PdPtSi₂ [P2₁/m], slab: large; RPBE; RPBE-calculated hydrogen adsorption energy ΔE_H*: -0.55 eV; RPBE-calculated sulfur adsorption energy ΔE_S*: -0.73 eV; difference in energy of adsorption (H minus S) at the GGA-RPBE level: 0.18 eV
L12 Ni3Ge [Pm-3m], (111) surface, slab: large; RPBE; RPBE-calculated hydrogen adsorption energy ΔE_H*: -0.78 eV; E_ads of CH₃ (RPBE): 0.50 eV; relative adsorption energy Ead(H) − Ead(CH₃) at the RPBE level: -1.28 eV
NiAg₄Sn₄ [P6̄m2], (112̄2) surface plane, slab: large; RPBE; RPBE-calculated hydrogen adsorption energy ΔE_H*: -0.01 eV; E_ads of CO (RPBE): -1.06 eV; relative adsorption energy Ead(H) − Ead(CO) at the RPBE level: 1.05 eV
HfNb₅C₆ [C2/m]; RPBE; RPBE-calculated hydrogen adsorption energy ΔE_H*: 0.29 eV
B20 RuGe, (1 1 0) surface plane; RPBE; RPBE-calculated hydrogen adsorption energy ΔE_H*: -0.29 eV; RPBE-calculated sulfur adsorption energy ΔE_S*: -1.61 eV; difference in energy of adsorption (H minus S) at the GGA-RPBE level: 1.32 eV
LaNi2Zn3 [P6/mmm]; RPBE (remark: −0.49 eV and −0.28 eV on other faces); RPBE-calculated hydrogen adsorption energy ΔE_H*: -0.48 eV
Rh3In2Al [P2/m], (001) surface; RPBE; RPBE-calculated hydrogen adsorption energy ΔE_H*: -0.08 eV
Hf₃C₂Sb₂ [R3̄m], (0001) surface plane, slab: large; RPBE; RPBE-calculated hydrogen adsorption energy ΔE_H*: 1.13 eV; E_ads of OH (RPBE): 1.66 eV; relative adsorption energy Ead(H) − Ead(OH) at the RPBE level: -0.53 eV
Ru₂ZnSn [P6₃/mmc], (112̄0) surface plane; RPBE; RPBE-calculated hydrogen adsorption energy ΔE_H*: -0.50 eV; E_ads of OH (RPBE): -0.10 eV; relative adsorption energy Ead(H) − Ead(OH) at the RPBE level: -0.40 eV
CoNi₉ [Cmc2₁], (0 1 0) surface plane; RPBE; RPBE-calculated hydrogen adsorption energy ΔE_H*: -0.40 eV; E_ads of OH (RPBE): -0.19 eV; relative adsorption energy Ead(H) − Ead(OH) at the RPBE level: -0.21 eV
D019 Fe3Ge [P63/mmc], (10-10) surface, slab: large; RPBE; RPBE-calculated hydrogen adsorption energy ΔE_H*: -0.49 eV; RPBE-calculated nitrogen adsorption energy ΔE_N*: -0.20 eV; difference in energy of adsorption (H minus N) at the GGA-RPBE level: -0.29 eV
CaNi [P63/mmc], (0001) surface, slab: large; RPBE; RPBE-calculated hydrogen adsorption energy ΔE_H*: -0.48 eV; E_ads of CO (RPBE): -0.40 eV; relative adsorption energy Ead(H) − Ead(CO) at the RPBE level: -0.08 eV
Ta₃Co₃GaSb₂ [Imm2], (0 1 0) surface plane, slab: large; RPBE; RPBE-calculated hydrogen adsorption energy ΔE_H*: -0.98 eV; RPBE-calculated nitrogen adsorption energy ΔE_N*: -1.27 eV; difference in energy of adsorption (H minus N) at the GGA-RPBE level: 0.29 eV
Pd₂GeSi [P2₁/m], (0 1 1) surface plane, slab: large; RPBE; RPBE-calculated hydrogen adsorption energy ΔE_H*: -0.46 eV; E_ads of CO (RPBE): -0.41 eV; relative adsorption energy Ead(H) − Ead(CO) at the RPBE level: -0.05 eV
TaVN [P4/nmm], (0 0 1) surface plane, slab: large; RPBE; RPBE-calculated hydrogen adsorption energy ΔE_H*: 0.14 eV
Ba₅Ta₄O₁₄ [Cmmm], (1 0 0) surface plane, slab: large; RPBE; RPBE-calculated hydrogen adsorption energy ΔE_H*: -0.24 eV